First-principles data

According to DFT-r2SCAN, silver replacing gallium in zinc-blende gallium arsenide (F-43m) (net charge -2 e) has a distance from Ag to As (the 4 nearest As) of 2.51 Å and a stretching force constant between Ag and As (the 4 nearest As) of 4.9 eV/Å².